Computed values

RPBE + transition-state theory with r²SCAN vibrations predicts that Pd2Si (space group P-62m) (off-stoichiometric, +0.2 at.% Si) (remark: the same calculation in r2SCAN missed its lab check on diffusion in compounds; the crystal distorts easily, so it may depend on the cell; a lower path may exist) has an Arrhenius activation energy of the c-axis mass-transport diffusion coefficient of Si (not the tracer coefficient) at 300 °C of 0.00 eV.